Simulation summary

Calculations on a nitrogen atom occupying an oxygen lattice site (site 1 of 3) in γ-Ti3O5 (1 of 20 replaced) with DFT-PBEsol yield a substitution energy of 2.29 eV.
With TASK, we obtain for SrGaSi (P-6m2) a density of states within about 0.4 eV of the Fermi level of 0.277 states/eV per atom.
With MS0, we obtain for the (110) surface plane of La2AgP2O (C2/m) (12.1 Å thin film) an ionization energy of 3.11 eV.
With DFT-PBEsol, we obtain for the (10-10) surface of TiNbSi (P-62m) (17.6 Å film) a density of states within about 0.2 eV of the Fermi level of 0.713 states/eV per atom.